{"formula": "Ti6NbMoC4", "sg": "R3m", "case": "neutral Nb-on-Ti antisite (site 2 of 2), 24-atom cell, from the pure elements", "xc": "DFT-r2SCAN", "E_f [eV]": 0.41}
{"formula": "(110)-oriented Pd8W surface", "sg": "I4/mmm", "case": "11.6 Å slab", "xc": "DFT-r2SCAN", "mean NN distance [angstrom]": 2.679, "film thickness (nucleus to nucleus) [angstrom]": 9.656, "shortest interatomic contact [angstrom]": 2.652}
{"formula": "In3S4", "sg": "P-1", "case": "P_S defect (5-fold site), 1 out of 20", "xc": "DFT (LDA)", "remark": "doubtful: it includes the strain energy of another functional's geometry", "substitution energy E_sub [eV]": 1.03}
{"formula": "(100)-oriented YAsO surface", "sg": "Imm2", "case": "5.9 Å slab", "xc": "SG4", "remark": "doubtful: the cell's symmetry or starting geometry may have kept it from a lower structure", "electronic density of states near the Fermi level (within about 0.2 eV) [states/eV per atom]": 0.260}
{"formula": "HfZr2TiSi8", "sg": "Amm2", "case": "Ta substituting for Zr, 1 in 8", "xc": "TM", "remark": "doubtful: it includes the strain energy of another functional's geometry", "substitution energy E_sub [eV]": 1.15}
{"formula": "In4AlN5", "sg": "I-4m2", "case": "(100) surface, 3.4 Å film", "xc": "DFT-HSE06", "remark": "doubtful: the cells may differ in a second way, such as a distortion that only some of them made, so their differences needn't come from the stated change", "calculated band gap [eV]": 1.93}
{"formula": "WTa6C7", "sg": "C2/m", "case": "neutral Va_W defect, supercell of 56 atoms", "xc": "HSE03", "electronic density of states near the Fermi level (within about 0.4 eV) [states/eV per atom]": 0.263}
{"formula": "Mo3TiSe8", "sg": "P-6m2", "case": "neutral H_i defect, supercell of 36 atoms", "xc": "DFT-r2SCAN", "electronic density of states near the Fermi level (within about 0.4 eV) [states/eV per atom]": 0.206}
{"formula": "In3AuPd12", "sg": "P4/mmm", "case": "Ge_In defect (site 2 of 2), 1 out of 6", "xc": "PET-MAD-S 1.6 (machine-learned potential)", "substitution energy E_sub [eV]": 0.47}
{"formula": "La3Zn2Al", "sg": "P4/mmm", "case": "(110) surface, 7.8 Å film", "xc": "DFT-PBEsol", "vacuum work function [eV]": 3.19}
{"formula": "Sr2FeMoO6", "sg": "I4/m", "xc": "DFT-HSE06", "electronic density of states near the Fermi level (within about 0.2 eV) [states/eV per atom]": 0.153, "spin polarization around the Fermi energy [%]": -100, "highest spin magnetic moment among all atomic sites [μ_B]": 4.029}
{"formula": "Ta4Ba5O15", "sg": "P-3m1", "case": "Ir_Ta defect (3-fold site), 1 out of 4", "xc": "MVS", "total magnetic moment per cell [μ_B]": 2, "highest spin magnetic moment among all atomic sites [μ_B]": 1.023}